DFT results

According to r²SCAN, Lu4Mn4B13C3 in Pm has a volumetric mass density of 8.36 g cm⁻³, an energy above the convex hull of competing phases of 60 meV/atom, an E_coh of 6.12 eV/atom and a DOS(E_F) of 0.21 per eV per atom.
According to r²SCAN, PtNi3ScLa3 in Pmm2 has a volumetric mass density of 7.87 g cm⁻³, an E_coh of 4.95 eV/atom and a DOS(E_F) of 0.723 per eV per atom.
At the r²SCAN+U level, Ti23RhO48 in Cm shows a volumetric mass density of 3.79 g cm⁻³ and an energy above the convex hull of competing phases of 26 meV/atom.
According to r²SCAN, CoSe2 in P-3m1 has a volumetric mass density of 6.58 g cm⁻³, an energy above the convex hull of competing phases of 50 meV/atom, an E_coh of 3.55 eV/atom and a DOS(E_F) of 0.55 per eV per atom. In experiments on CoSe2 (Pa-3), the density is 7.1618 g/cm³ (300 K).
According to r²SCAN+rVV10, trirutile-type MoNbLiO6 has a volumetric mass density of 4.86 g cm⁻³, an energy above the convex hull of competing phases of -4 meV/atom and an E_coh of 6.02 eV/atom.
According to r²SCAN, SnHPO3 in P-1 has a volumetric mass density of 2.98 g cm⁻³, an energy above the convex hull of competing phases of 36 meV/atom and an E_coh of 4.52 eV/atom.
At the r²SCAN level, ordered Ba0.5Sr4Ca0.5Si2Se4 in P21/m shows a volumetric mass density of 4.07 g cm⁻³, an energy above the convex hull of competing phases of 37 meV/atom and an E_coh of 4.42 eV/atom.
At the r²SCAN level, V3Ni9Cu4 in P21/m shows a volumetric mass density of 8.82 g cm⁻³, an energy above the convex hull of competing phases of 30 meV/atom, an E_coh of 4.60 eV/atom and a DOS(E_F) of 0.58 per eV per atom.